Simulation summary

DFT (r2SCAN) gives an extra Al atom in organosilicate glass (SiCOH) with CH2 as a quarter of its bridges (charge +2, mean over cells' lowest sites) (remark: this method missed its lab check; the glass is a bond-switching model) a distance from Al to its nearest atom of 1.89 Å.
DFT (r2SCAN) gives Al on Si's site at the 90° Shockley partial in Si in Fd-3m (Burgers vector 1/6⟨112⟩, line along ⟨110⟩, glide plane (111), core structure: glide set, with the double-period reconstruction, one defect per 15.4 Å of line) a distance from Al to its nearest atom (in the bulk, charge -1) of 2.41 Å and a Löwdin charge of Al (in the bulk, charge -1) of 0.04 e.
DFT (r2SCAN) gives substitutional Al on the Si site at the C core of the basal 90° Shockley partial dislocation in SiC in No. 186 (4H polytype, Burgers vector 1/3⟨1-100⟩, line along ⟨11-20⟩, glide plane (0001), core structure: glide set, with the double-period reconstruction, one defect per 12.3 Å of line) a distance from Al to its nearest atom (in the bulk, charge -1) of 1.97 Å and a Löwdin charge of Al (in the bulk, charge -1) of 0.83 e.
DFT (PBEsol) gives Al substituting for Ti at an ⟨a⟩-type edge dislocation on the prismatic plane in Ti in No. 194 (b = 1/3⟨11-20⟩, ξ ∥ [0001], gliding on (1-100), periodic images of the defect 9.2 Å apart along the line) a distance from Al to its nearest atom (at the core) of 2.62 Å, a Löwdin charge of Al (at the core) of -0.93 e, a distance of its best site from the core's centre of 1.3 Å and an excess Voronoi volume of its best site in the clean core of -4.4 %.
DFT (r2SCAN) predicts that an added Al atom in a-ZrO2 (charge state +3, ground-state site in each structural model, averaged over models) (remark: this method missed its lab check; a learned potential made the glass) has a distance from Al to its nearest atom of 1.79 Å.
DFT (r2SCAN) gives Al interstitial in hydrogenated amorphous silicon carbonitride (a-SiCN:H, 21 at.% H) (charge state +2, ground-state site in each structural model, averaged over models) (remark: this method missed its lab check; the glass is a bond-switching model; the guest binds to a flaw of the glass in some cells; charge or spin leaves the guest in some cells) a distance from Al to its nearest atom of 1.71 Å.
DFT (r2SCAN) predicts that an added Al atom in a-SiO2 (charge state +3, ground-state site in each structural model, averaged over models) (remark: this method missed its lab check; a learned potential made the glass) has a distance from Al to its nearest atom of 1.70 Å.
DFT (r2SCAN) gives an extra Al atom in amorphous Al2O3 (charge +3, mean over cells' lowest sites) (remark: this method missed its lab check; a learned potential made the glass) a distance from Al to its nearest atom of 1.76 Å.
DFT (r2SCAN) predicts that an extra Al atom in amorphous Y2O3 (charge +1, mean over cells' lowest sites) (remark: this method missed its lab check; a learned potential made the glass; charge or spin leaves the guest in some cells) has a distance from Al to its nearest atom of 1.77 Å.